DFT results

* HfZrTa₂Se₈ in C2/m, monoclinic: HSE06+D3(BJ) (remark: doubtful: it includes the strain energy of another functional's geometry) energy of mixing from HfTaSe4 and ZrTaSe4 in the P-3m1 structure 0.070 meV/atom